## La5Sn2NTe (#123)
r2SCAN+rVV10 results
magnetic moment per atom: 0.04 Bohr magnetons per atom

## LaPd2Ge2 (#139)
r²SCAN results
zz component of the La electric-field-gradient tensor in its principal axis system: -0.76 ×10²¹ V/m²
(V_xx − V_yy)/V_zz at the La site: 0.00
La NQCC (absolute value): 3.80 MHz
highest La NQR frequency: 0.813 MHz
zz component of the Ge electric-field-gradient tensor in its principal axis system: 6.49 ×10²¹ V/m²
(V_xx − V_yy)/V_zz at the Ge site: 0.00

## ScCoIrSn (#216)
r²SCAN results
theoretical band gap including spin-orbit coupling: 0.00 eV

## C15H17NO2 (P21)
r2SCAN+rVV10 results
energy above the ground-state hull: 178 meV per atom
cohesive energy per atom: 4.88 eV per atom
ρ_calc: 1.35 g/cm3

## Sc2PtZn (Fm-3m)
r²SCAN results
lightness (L*): 63
CIE a*: 16
CIELAB b* (+ yellow, − blue): 2
C*: 16

## Ag5Te2Se2 (#12)
r2SCAN+rVV10 results
average net Bader charge per Ag atom: 0.26 e
average net Bader charge per Te atom: -0.08 e
average net Bader charge per Se atom: -0.56 e

## Sc4MgCu2Au (#166)
r²SCAN results
DOS at E_F: 0.82 per eV per atom

## MgCuP (#129)
r²SCAN results
volume: 15.0 Å³ per atom

## BaSi2 (#212)
r²SCAN results
electron band mass: 0.78 m_e

## KAg2OsCl8 (#2)
r2SCAN+rVV10 shifted to the HSE06 gap results
theoretical absorption onset relative to the band gap: 0.08 eV
direct absorption onset at α = 10 μm⁻¹: 0.75 eV
direct optical absorption coefficient α at λ = 589 nm: 9.8 per μm
ideal solar conversion efficiency of a 0.5 micron thick PV cell without phonon-assisted absorption: 16.5 %

## TiVPd4 (#47)
r²SCAN results
n(Ti 3d) per atom summed over filled states: 2.7
centroid of the occupied Ti 3d PDOS (E_F = 0): -2.20 eV
n(V 3d) per atom summed over filled states: 3.7
centroid of the occupied V 3d PDOS (E_F = 0): -1.66 eV
n(Pd 4d) per atom summed over filled states: 9.3
centroid of the occupied Pd 4d PDOS (E_F = 0): -3.32 eV

## Zn7Al (#187)
r²SCAN results
energy width ΔE of the hyperbolic window: 0.00 eV
mean imaginary part of the interband dielectric function from 800 to 2500 nm: 27

## Nd2Fe2O3Se2 (I4/mmm)
r²SCAN results
electron DOS effective mass: 11 m_e
CB effective density of states at 300 K: 8.6e+20 per cm³
energy separation to the next conduction band of the same spin: 0.42 eV
effective mass (holes): 5.5 m_e
hole density-of-states effective mass: 6.5 m_e
300 K effective density of valence-band states N_V: 4.2e+20 per cm³

## LaMnInSe3 (#62)
r2SCAN+rVV10 shifted to the HSE06 gap results
static refractive index n(0): 2.92
high-frequency relative permittivity: 8.54
optical constant n at 589 nm: 3.55
zero-frequency electronic birefringence Δn(0): 0.056
optical anisotropy Δn (589 nm): 0.262
direct absorption onset at α = 1 μm⁻¹: 2.10 eV

## B4H10 (#14)
r2SCAN+rVV10 results
ΔE_f: -0.06 eV per atom

## CsNaHfS3 (Cmcm)
r²SCAN results
r2SCAN band gap before spin-orbit correction: 2.34 eV

## Ba2Pd2Bi (#71)
r2SCAN+rVV10 results
bulk modulus B: 53 GPa

## Zr4PS5 (C2/m)
r²SCAN results
average net Bader charge per Zr atom: 1.97 e
average net Bader charge per P atom: -1.90 e
average net Bader charge per S atom: -1.19 e

## Hf2V2Rh (#139)
r²SCAN results
rigidity modulus: 60.3 GPa
Young's modulus of elasticity: 158 GPa
Poisson's ratio σ: 0.31
ρ_calc: 11.1 g/cm3
bulk modulus (K): 138 GPa
universal anisotropy index (5G_V/G_R + K_V/K_R − 6): 0.07

## YOsB4 (Pbam)
r²SCAN results
remark: metallic, and in good metals electrons carry most of the heat
Pugh's ratio B/G: 1.26
v_l: 7.58 km/s
shear sound velocity: 4.71 km/s
average acoustic velocity: 5.19 km/s
Debye characteristic temperature: 712 K
minimum phonon thermal conductivity: 2.0 W m-1 K-1

## YCu4In8 (#139)
r²SCAN results
n(In 5p) per atom summed over filled states: 2.2
centroid of the occupied In 5p PDOS (E_F = 0): -4.01 eV

## CaAcOsO6 (#149)
r²SCAN results
DOS at E_F: 0.55 per eV per atom

## Li2Sc(HPO4)(PO4) (#4)
r²SCAN results
volume: 10.6 Å³ per atom

## Pd4PtIn5 (#123)
r²SCAN results
average net Bader charge per Pd atom: -0.61 e
average net Bader charge per Pt atom: -0.96 e
average net Bader charge per In atom: 0.68 e